Calculated properties

1. Mo(CH2CHCH2)4 + Si2H6 → MoH(CH2CHCH2)3 + CH2CHCH2SiH2SiH3 (gas-phase ligand exchange): transition-state theory with Eckart tunneling on ωB97M-V//ωB97X-D3(BJ) (remark: not checked against measurements; part of the path wasn't followed, so the barrier may be higher) log10 of the rate constant in cm³ molecule⁻¹ s⁻¹ (100 °C, high-pressure limit) -32.1, log10 of the rate constant in cm³ molecule⁻¹ s⁻¹ (200 °C, high-pressure limit) -28.3, log10 of the rate constant in cm³ molecule⁻¹ s⁻¹ (300 °C, high-pressure limit) -25.8, log10 of the rate constant in cm³ molecule⁻¹ s⁻¹ (400 °C, high-pressure limit) -24.1
2. clean W(110), N atom (bonded to 2 C and Zr, and to W of the surface; one of 3 alike) of intact adsorbed Zr(NMe2)4, 0.88 nm⁻² coverage: r2SCAN ΔSCF on r2SCAN+rVV10 geometries (remark: not checked against measurements; at best metastable, as a reacted form is lower) core-level N 1s binding-energy shift (relative to N bonded to 2 C and Zr in gaseous Zr(NMe2)4, after adding the adsorbate-free surface's work function) 0.71 eV, initial-state part of the N 1s shift (relative to N bonded to 2 C and Zr in gaseous Zr(NMe2)4, after adding the adsorbate-free surface's work function) 2.81 eV, final-state (screening) part of the N 1s shift (relative to N bonded to 2 C and Zr in gaseous Zr(NMe2)4, after adding the adsorbate-free surface's work function) -2.10 eV
3. N diffusion along the Σ5 (001) twist grain boundary in bcc Mo: PBEsol (remark: the same calculation in r2SCAN missed its lab check) activation energy including any defect formation (along [310]) 1.71 eV, activation energy including any defect formation (along [-130]) 1.71 eV, activation energy in the easiest direction minus the bulk's 0.92 eV, activation energy in the easiest direction minus the bulk's, plus the segregation energy -1.69 eV
4. chlorinated rutile TiO2(110), with 2.6 terminal Cl and 2.6 bridging Cl per nm², surface Cl atom (bonded to Cl and Ti; 0.1 Å above the adsorbate-free surface's top heavy atom) beside reacted F2 (split into 2 × F (on Ti)), 0.87 nm⁻² coverage: r2SCAN ΔSCF on r2SCAN+rVV10 geometries (remark: its lab check passed, but had no case like this; other products may be lower; less sure, as electrons probably drifted into a level that the hole pulls down) core-level Cl 2p3/2 binding energy (from the vacuum level of the adsorbate-free surface, calibrated to one measured line) 206.43 eV
5. gaseous GaClBr2, name: dibromochlorogallium: G0W0@ωB97X-D3(BJ)//ωB97X-D3(BJ) binding energy of occupied level 1 (counted from the highest, with levels of like energy grouped) 11.3 eV
6. amorphous In-Zn-O with In:Zn = 1:5, In atom (bonded to 6 O; 3.98 Å from the defect) at an O vacancy (charge +2; the missing O was bonded to 4 Zn; nearest metals Zn at 1.9 Å, Zn at 1.9 Å, Zn at 2.1 Å, Zn at 2.3 Å and Zn at 3.4 Å): r2SCAN (remark: such values missed their lab check, which had only other elements; a learned potential made the glass; includes a lasting rearrangement of the glass; the sign means little, as η is near 1) quadrupole coupling C_Q of ¹¹⁵In -69 MHz, field-gradient asymmetry η 0.90
7. amorphous oxide with a metal composition of In:Ga:Zn = 1:3:2, O atom (of a hydroxyl; neighbours Ga at 1.95 Å (which has 5 O), Ga at 1.99 Å (5 O); H at 0.974 Å; 0.97 Å from the defect) at interstitial H (charge +1; as a hydroxyl; nearest metals Ga at 2.5 Å, Ga at 2.5 Å, Ga at 3.3 Å, Zn at 3.4 Å and Ga at 3.5 Å): r2SCAN with half a core hole (remark: such values missed their lab check; a learned potential made the glass) shift of the onset of the O K-edge absorption (relative to the same atom without the defect) 2.03 eV, shift of the centroid of the O K-edge absorption (relative to the same atom without the defect) 0.76 eV
8. hydroxylated α-Al2O3(1-102), with 4.1 terminal OH and 4.1 bridging OH per nm², after adsorbing 0.8 HCl per nm², cell area 1.22 nm²: r2SCAN+rVV10 (remark: the starting surface has a lower form) mean Bader charge (added H bonded to 1 O) 0.66 e, mean H-O bond length (added H bonded to 1 O) 1.014 Å